{"compound": "Tb2RuB6", "space_group": "Pbam", "method": "r2SCAN", "elastic tensor component C44 [GPa]": 188, "elastic tensor component C55 [GPa]": 193, "elastic tensor component C66 [GPa]": 207}
{"compound": "Sr₄ZnSi₃", "space_group": "Pmm2", "method": "r2SCAN", "absorptive part ε_2 of the interband dielectric function averaged from 800 to 2500 nm": 14}